First-principles data

formula; space group; theory; result
trigonal ZnAcIO6; P312, trigonal; r2SCAN meta-GGA; distance to the next valence band 0.00 eV
triclinic K3H2At3; P-1, triclinic; r2SCAN+rVV10; "electron mass (at 15° from [1−10]) 0.35 m_e; electron mass (at 29° from [110]) 0.36 m_e; electron mass (at 3° from [11−1]) 0.85 m_e"